Computed values

cubic Ge3N4 [I-43d, no. 220], boron-for-germanium substitution, 1 of 12 replaced by r²SCAN → net spin magnetic moment per cell 1 Bohr magnetons, highest spin magnetic moment among all atomic sites 0.084 Bohr magnetons
chalcopyrite ZnSiP2 [I-42d], neutral Zn-on-P antisite, 32-atom cell by r²SCAN (remark: doubtful) → net spin magnetic moment per cell 0.111 Bohr magnetons, highest spin magnetic moment among all atomic sites 0.008 Bohr magnetons
ZrSi2N4 [Pm], O substituting for N (site 3 of 8), 12.5% O by GGA-PBE (remark: doubtful) → net spin magnetic moment per cell 0.250 Bohr magnetons, highest spin magnetic moment among all atomic sites 0.044 Bohr magnetons
HfZrSi2O8 [I-4m2], neutral Si vacancy (site 1 of 2), 36-atom cell by GGA-PBE → net spin magnetic moment per cell 4 Bohr magnetons, highest spin magnetic moment among all atomic sites 0.767 Bohr magnetons
trigonal Hf2ZrS5Se [P3m1, no. 156], iodine-for-selenium substitution, 1 of 4 replaced by r2SCAN+D3(BJ) (remark: doubtful) → net spin magnetic moment per cell 0.318 Bohr magnetons, highest spin magnetic moment among all atomic sites 0.036 Bohr magnetons
monoclinic LaYNb2O8 [C2, no. 5], phosphorus-for-oxygen substitution (site 2 of 4), x_P = 6.25% by vdW-DF → net spin magnetic moment per cell 1 Bohr magnetons, highest spin magnetic moment among all atomic sites 0.517 Bohr magnetons
tetragonal Y4MgZnSe8 [I-4m2, no. 119], arsenic-for-selenium substitution (next to 1 Mg and 3 Y), 1 of 16 replaced by GGA-PBE (remark: doubtful) → net spin magnetic moment per cell 0.224 Bohr magnetons, highest spin magnetic moment among all atomic sites 0.061 Bohr magnetons
YPtSb [F-43m], neutral Y interstitial, 48-atom cell by r²SCAN (remark: doubtful: the moment doesn't fit the electron count, so bands are partly filled on this k-mesh) → net spin magnetic moment per cell 1.664 Bohr magnetons, highest spin magnetic moment among all atomic sites 0.305 Bohr magnetons